[HSE06] anatase (titania), chromium replacing titanium, charge +1, spin 1/2, about Cs symmetry, nucleus: O with 2 Ti at 1.88 to 1.92 Å and 1 Cr at 2.07 Å, 2.07 Å from the atom with the most spin: principal component of A(¹⁷O) with the smallest absolute value = 1.78 MHz, intermediate-magnitude principal value of the ¹⁷O hyperfine tensor = 5.63 MHz, oxygen-17 hyperfine interaction tensor eigenvalue farthest from zero = -10.4 MHz, core spin-polarisation contribution to A_iso(¹⁷O) = 1.40 MHz
[RPBE//rev-vdW-DF2] the reaction Ti(C6H6)2* → Ti(C6H6)* + C6H6* on Si-terminated C54-TiSi2(111) precovered with 3.9 N(CH3)2 per nm², 1.82 nm² cell (remark: the barrier may be too high, as the path starts above the reactants' lowest state; the layer rearranges into a higher form than its reference, and a lower one may exist; the search may have missed a lower arrangement of the layer; DFT didn't follow the whole path; the reactant is unbound in this method, so this means little): barrier height from the adsorbed reactant to the transition state = 3.59 eV
[PBEsol] (101) surface of α-cristobalite SiO2 with 4.9 Q³ silanols/nm², band of the bend of OH bonded to Si (mixed with the Si-O stretch of OH bonded to Si; motion of the slab's own bonds; 3 modes per cell) at the reacting site before the step O-H* + Hf(OiPr)4 → O-Hf(OiPr)3* + iPrOH, cell area 1.6 nm² (remark: not checked against measurements): IIR per cell (E ⊥ surface) = 44 km/mol
[harmonic transition-state theory on RPBE//rev-vdW-DF2] surface step Al(Me-amd)Cl2* → AlCl2* + Me-amd* on the Al/Ru-terminated RuAl(110) surface, Me-amd: N,N'-dimethylacetamidinate: log10 of the forward rate constant in s⁻¹ at 200 °C = 8.2, log10 of the forward rate constant in s⁻¹ at 300 °C = 8.8, log10 of the forward rate constant in s⁻¹ at 400 °C = 9.2, log₁₀(k_−1/s⁻¹), reverse step, per site with θ = 1 for each reacting adsorbate, T = 300 °C = 6.4, common logarithm of the reaction probability per molecule striking the surface from the gas at 300 °C = -10.1
[HSE06] cubic AlGa7As8 (space group F-43m), zirconium replacing aluminum, atomically ordered alloy (remark: a further charge may be stable; this method missed its lab check): most positive stable charge = 1 e, lowest stable defect charge state = 0.00 e
[CCSD(T)//ωB97X-D3(BJ)] gas-phase dissociation V(NMe2)2 → V(NMe2) + NMe2 (remark: not checked against measurements): 0 K bond dissociation energy = 3.50 eV
[r²SCAN] amorphous oxide of In and Zn in the atomic ratio 1:1, H atom (of a hydroxyl; nearest O at 0.984 and 1.83 Å; its O has Zn at 2.03 Å (which has 5 O), In at 2.27 Å (6 O), In at 2.36 Å (5 O)) at interstitial H (charge +1; as a hydroxyl; nearest metals Zn at 2.5 Å, Zn at 2.6 Å, Zn at 2.6 Å, In at 2.6 Å and In at 2.8 Å) (remark: such values missed their lab check, which had only other elements; a learned potential made the glass): NQCC C_Q for ²H = 0.235 MHz, electric field gradient asymmetry parameter = 0.03
[PBEsol on HSE06 geometries] hexagonal lanthana (space group P-3m1), zirconium–silicon complex (Zr_{La}–Si_{La}), charge +1, spin 1/2, about Cs symmetry, nucleus: Si with 4 O at 1.64 to 1.70 Å, 1 Zr at 3.09 Å and 2 La at 3.23 Å, part of the defect, 3.09 Å from the atom with the most spin (remark: this charge is never the stable one): site spin magnetisation (Voronoi-cell integration) = 0.008 electrons